At the r²SCAN+SOC level, the (001) surface of RhPtPd4 (C2/m) (4.2 Å film) shows a calculated E_gap of 0.00 eV.
At the r2SCAN level, an InAuHf(110) slab (No. 139) (9.5 Å thick film) shows a calculated E_gap of 0.00 eV.
At the HSE06 level, an In3PtY4(110) slab (No. 123) (12.5 Å thick film) shows a calculated E_gap of 0.00 eV.
At the HSE06 level, an AgScTe2(001) slab (No. 113) (13.7 Å thick film) shows a calculated E_gap of 1.53 eV.